Computed values

Q: What does r²SCAN give for ZnO (P63mc) with Lu on 1.39% of the Zn sites (5.9×10²⁰ cm⁻³) (periodic array of neutral dopants, at the undoped r2SCAN lattice, site symmetry 3m) (remark: not checked against measurements)?
A: The mean nearest-neighbor distance of Lu is 2.071 Å, the shortest nearest-neighbor distance of Lu is 2.067 Å, the longest nearest-neighbor distance of Lu is 2.083 Å, the displacement of Lu from the lattice site is 0.09 Å and the mean nearest-neighbor distance of the replaced atom in the undoped host is 1.973 Å.